Computed values

Q: What does r²SCAN give for CsCl-type RhAl with its (110) face coated by a thin layer of melt-quenched SiO2 (layer of 39 atoms per nm², mean of 2 samples, 100 Å² surface cell) (remark: not checked against measurements; a learned potential made the layer; a wider cell would probably scatter more)?
A: The share of surface-reflected electrons that conserve k∥ is 0.82 and the proportion of electrons scattered into another band on reflection is 0.12.

Q: What does r²SCAN give for bcc W(100) roughened by a half-monolayer strip of its own atoms between two straight steps (steps about 12.7 Å apart, 80 Å² surface cell) (remark: not checked against measurements; the bare face reconstructs in this cell)?
A: The share of surface-reflected electrons that conserve k∥ is 0.46 and the proportion of electrons scattered into another band on reflection is 0.44.

Q: What does r²SCAN give for fcc Al(111) under a monolayer of hexagonal BN (111 Å² surface cell) (remark: not checked against measurements)?
A: The share of surface-reflected electrons that conserve k∥ is 1 and the proportion of electrons scattered into another band on reflection is 0.03.

Task: estimate the r²SCAN result for fcc Ir(100) slab with one O adsorbate atom per surface supercell (118 Å² surface cell) (remark: not checked against measurements).
Answer: share of surface-reflected electrons that conserve k∥ 0.77 and proportion of electrons scattered into another band on reflection 0.24

Q: What does r²SCAN give for fcc Cu(111) with one adsorbed H atom per cell (89 Å² surface cell) (remark: not checked against measurements)?
A: The share of surface-reflected electrons that conserve k∥ is 0.79 and the proportion of electrons scattered into another band on reflection is 0.00.

Task: estimate the r²SCAN result for Al-terminated L12 Al3Sc(100) under a thin melt-quenched Al2O3 layer (layer of 49 atoms per nm², mean of 2 samples, 134 Å² surface cell) (remark: not checked against measurements; a learned potential made the layer).
Answer: share of surface-reflected electrons that conserve k∥ 0.27 and proportion of electrons scattered into another band on reflection 0.35

Q: What does r²SCAN give for fcc Al(111) roughened by 0.5 monolayer of its own atoms on random lattice sites (mean of 2 samples, 111 Å² surface cell) (remark: not checked against measurements)?
A: The share of surface-reflected electrons that conserve k∥ is 0.33 and the proportion of electrons scattered into another band on reflection is 0.11.

Task: estimate the r²SCAN result for CsCl-type RuSi(110) with one N adatom per surface cell (96 Å² surface cell) (remark: not checked against measurements; a wider cell would probably scatter more).
Answer: share of surface-reflected electrons that conserve k∥ 0.88 and proportion of electrons scattered into another band on reflection 0.20

Task: estimate the r²SCAN result for D022 Al3Hf(112) with one adsorbed C atom per cell (116 Å² surface cell) (remark: not checked against measurements).
Answer: share of surface-reflected electrons that conserve k∥ 0.44 and proportion of electrons scattered into another band on reflection 0.32

Task: estimate the r²SCAN result for Al-terminated L12 Al3Sc(100) under a thin melt-quenched SiO2 layer (layer of 38 atoms per nm², mean of 2 samples, 134 Å² surface cell) (remark: not checked against measurements; a learned potential made the layer).
Answer: share of surface-reflected electrons that conserve k∥ 0.39 and proportion of electrons scattered into another band on reflection 0.34

Q: What does r²SCAN give for NiSi(010) (MnP type) + 0.75 ML self-adatoms (random lattice sites) (mean of 2 samples, 114 Å² surface cell) (remark: not checked against measurements)?
A: The share of surface-reflected electrons that conserve k∥ is 0.38 and the proportion of electrons scattered into another band on reflection is 0.59.

Q: What does r²SCAN give for hcp Ru(10-11) roughened by 0.5 monolayer of its own atoms on random lattice sites (mean of 2 samples, cut with its top layer 0.34 Å above the next, 105 Å² surface cell) (remark: not checked against measurements)?
A: The share of surface-reflected electrons that conserve k∥ is 0.28 and the proportion of electrons scattered into another band on reflection is 0.63.

Task: estimate the r²SCAN result for RuAl(110), CsCl structure type, smooth bare surface (101 Å² surface cell) (remark: not checked against measurements).
Answer: share of surface-reflected electrons that conserve k∥ 1 and proportion of electrons scattered into another band on reflection 0.28

Task: estimate the r²SCAN result for fcc Rh(100) slab with one C adsorbate atom per surface supercell (116 Å² surface cell) (remark: not checked against measurements).
Answer: share of surface-reflected electrons that conserve k∥ 0.79 and proportion of electrons scattered into another band on reflection 0.31

Task: estimate the r²SCAN result for bcc Mo(111) with a single H adatom per supercell (155 Å² surface cell) (remark: not checked against measurements).
Answer: share of surface-reflected electrons that conserve k∥ 0.92 and proportion of electrons scattered into another band on reflection 0.47

Q: What does r²SCAN give for Al-terminated CsCl-type NiAl(100) with one adsorbed Ta atom per cell (131 Å² surface cell) (remark: not checked against measurements)?
A: The share of surface-reflected electrons that conserve k∥ is 0.64 and the proportion of electrons scattered into another band on reflection is 0.04.

Task: estimate the r²SCAN result for P21/m AuAl(010) roughened by 0.5 monolayer of its own atoms on random lattice sites (mean of 2 samples, 160 Å² surface cell, cell with β = 92°) (remark: not checked against measurements; a wider cell would probably scatter more).
Answer: share of surface-reflected electrons that conserve k∥ 0.45 and proportion of electrons scattered into another band on reflection 0.52

Task: estimate the r²SCAN result for CsCl-type OsAl(110) with one adsorbed O atom per cell (102 Å² surface cell) (remark: not checked against measurements; the bare face reconstructs in this cell).
Answer: share of surface-reflected electrons that conserve k∥ 0.69 and proportion of electrons scattered into another band on reflection 0.38

Q: What does r²SCAN give for Al-terminated θ-CuAl2(100) under a thin melt-quenched SiO2 layer (layer of 39 atoms per nm², mean of 2 samples, cut with its top layer 1.09 Å above the next (Al) layer, 115 Å² surface cell) (remark: not checked against measurements; a learned potential made the layer; the bare face reconstructs in this cell)?
A: The share of surface-reflected electrons that conserve k∥ is 0.39 and the proportion of electrons scattered into another band on reflection is 0.48.

Q: What does r²SCAN give for D022 Al3Hf(112) under a thin melt-quenched Al2O3 layer (layer of 52 atoms per nm², mean of 2 samples, 116 Å² surface cell) (remark: not checked against measurements; a learned potential made the layer)?
A: The share of surface-reflected electrons that conserve k∥ is 0.40 and the proportion of electrons scattered into another band on reflection is 0.31.

Task: estimate the r²SCAN result for hexagonal close-packed Ru(0001) coated with a thin melt-quenched Al2O3 film (layer of 49 atoms per nm², mean of 2 samples, 101 Å² surface cell) (remark: not checked against measurements; a learned potential made the layer).
Answer: share of surface-reflected electrons that conserve k∥ 0.56 and proportion of electrons scattered into another band on reflection 0.37

Q: What does r²SCAN give for D513 Cu2Al3(11-20) with one adsorbed F atom per cell (142 Å² surface cell) (remark: not checked against measurements; a wider cell would probably scatter more)?
A: The share of surface-reflected electrons that conserve k∥ is 0.87 and the proportion of electrons scattered into another band on reflection is 0.11.

Task: estimate the r²SCAN result for C1-structure NiSi2(111) with Si termination and one H adatom per simulation cell (cut with its top layer 0.78 Å above the next (Ni) layer, 151 Å² surface cell) (remark: not checked against measurements).
Answer: share of surface-reflected electrons that conserve k∥ 0.98 and proportion of electrons scattered into another band on reflection 0.24

Task: estimate the r²SCAN result for fcc Rh(100) under a thin melt-quenched SiO2 layer deposited with about 4 extra O atoms per nm² (layer of 43 atoms per nm², mean of 2 samples, 116 Å² surface cell) (remark: not checked against measurements; a learned potential made the layer).
Answer: share of surface-reflected electrons that conserve k∥ 0.23 and proportion of electrons scattered into another band on reflection 0.51

Q: What does r²SCAN give for Al-terminated θ-CuAl2(110) roughened by 0.25 monolayer of its own atoms on random lattice sites (mean of 2 samples, cut with its top layer 1.35 Å above the next (Al) layer, termination variant 1, 163 Å² surface cell) (remark: not checked against measurements)?
A: The share of surface-reflected electrons that conserve k∥ is 0.38 and the proportion of electrons scattered into another band on reflection is 0.45.

Task: estimate the r²SCAN result for D019 Al3Y(0001) with a flat, clean surface (137 Å² surface cell) (remark: not checked against measurements).
Answer: share of surface-reflected electrons that conserve k∥ 1 and proportion of electrons scattered into another band on reflection 0.20

Q: What does r²SCAN give for CsCl-type IrAl(110) with one O adatom per surface cell (101 Å² surface cell) (remark: not checked against measurements; a wider cell would probably scatter more)?
A: The share of surface-reflected electrons that conserve k∥ is 0.87 and the proportion of electrons scattered into another band on reflection is 0.06.

Q: What does r²SCAN give for fluorite AuAl2(110) with a flat, clean surface (153 Å² surface cell) (remark: not checked against measurements; the bare face reconstructs in this cell)?
A: The share of surface-reflected electrons that conserve k∥ is 0.93 and the proportion of electrons scattered into another band on reflection is 0.15.

Q: What does r²SCAN give for I4/mmm Pt2Si(112) with a flat, clean surface (137 Å² surface cell) (remark: not checked against measurements)?
A: The share of surface-reflected electrons that conserve k∥ is 1 and the proportion of electrons scattered into another band on reflection is 0.31.

Q: What does r²SCAN give for C54 TiSi2(001) with one adsorbed O atom per cell (157 Å² surface cell, with a the shortest axis and c the longest) (remark: not checked against measurements; the bare face reconstructs in this cell)?
A: The share of surface-reflected electrons that conserve k∥ is 0.53 and the proportion of electrons scattered into another band on reflection is 0.41.

Q: What does r²SCAN give for hexagonal close-packed Ru(0001) coated with a thin melt-quenched TiN film (layer of 43 atoms per nm², mean of 2 samples, 101 Å² surface cell) (remark: not checked against measurements; a learned potential made the layer; so thin a layer can crystallize, which makes the result depend on the cell)?
A: The share of surface-reflected electrons that conserve k∥ is 0.38 and the proportion of electrons scattered into another band on reflection is 0.47.

Task: estimate the r²SCAN result for Al-terminated L12 Al3Sc(100) with one adsorbed C atom per cell (134 Å² surface cell) (remark: not checked against measurements).
Answer: share of surface-reflected electrons that conserve k∥ 0.50 and proportion of electrons scattered into another band on reflection 0.26